| compound | system | functional | remark | result |
|---|---|---|---|---|
| amorphous InGaZnO4 | O atom (bonded to 3 In; 2.67 Å from the defect) at an O vacancy (charge 0; the missing O was bonded to 2 In and 2 Zn; nearest metals In at 1.7 Å, Zn at 1.8 Å, In at 2.4 Å, Ga at 3.0 Å and Zn at 3.5 Å) | LAK on r²SCAN geometries | such values missed their lab check; a learned potential made the glass; includes a lasting rearrangement of the glass | quadrupole coupling C_Q of ¹⁷O 3.51 MHz |
| amorphous 2:1:2 indium-gallium-zinc oxide | O atom (bonded to 2 Ga and 2 Zn at 1.84 to 2.29 Å), quenched structure 4, no defects | r2SCAN | such values missed their lab check; a learned potential made the glass | quadrupole coupling C_Q of ¹⁷O 3.09 MHz; field-gradient asymmetry η 0.56 |
| amorphous 2:1:1 indium-gallium-zinc oxide | O atom (bonded to 1 In and 4 Zn at 2.00 to 2.42 Å), quenched structure 4, no defects | r2SCAN | such values missed their lab check; a learned potential made the glass | quadrupole coupling C_Q of ¹⁷O 1.74 MHz; field-gradient asymmetry η 0.50 |
| amorphous 4:2:3 indium-gallium-zinc oxide | O atom (bonded to 1 In and 3 Zn; 3.25 Å from the defect) at interstitial H (charge -1; as a hydroxyl; nearest metals Zn at 2.4 Å, Ga at 2.5 Å, Zn at 3.0 Å, In at 3.2 Å and Ga at 3.3 Å) | LAK on r²SCAN geometries | such values missed their lab check; a learned potential made the glass; it may ionize in a larger cell; metals trap two of the electrons, and in HSE06 such forms are almost never as stable as charge +1; includes a lasting rearrangement of the glass; the sign means little, as η is near 1 | quadrupole coupling C_Q of ¹⁷O -1.66 MHz |